First-principles data

Task: estimate the PBE+D3(BJ) result for Ga<sub>4</sub>TeSe<sub>2</sub>S (space group P3m1).
Answer: unit-cell parameter a 3.818 Å, c 16.01 Å, ρ<sub>calc</sub> 4.902 g/cm³ and mean nearest-neighbour distance 2.473 Å